Simulation summary

1. W substituting for Al at the coincidence interface of NiAl(110) with N-terminated wurtzite AlN(000$\bar{1}$), area per solute 0.93 nm², supercell with 8:11 surface cells, rotation angle 12.4°, in-plane strains in AlN of 3.7% and -2.7%: r2SCAN meta-GGA (remark: not checked against measurements; an idealized interface, with no sites tried inside the AlN; the conductor would break within itself first) free surface segregation energy, bulk NiAl substitutional site → NiAl fracture surface (negative when surface-bound) -0.51 eV
2. Ti replacing Al at the coincidence interface between NiAl(110) and Ru(0001), one solute atom per 0.93 nm², with Ru strained -0.2% and -2.2% to fit a 8:15 surface-cell match at 30° rotation: r2SCAN meta-GGA (remark: not checked against measurements; an idealized interface, with no sites tried inside the Ru; the conductor would break within itself first) FS segregation energy from bulk NiAl substitution to the Ru fracture surface (negative = bound) 1.47 eV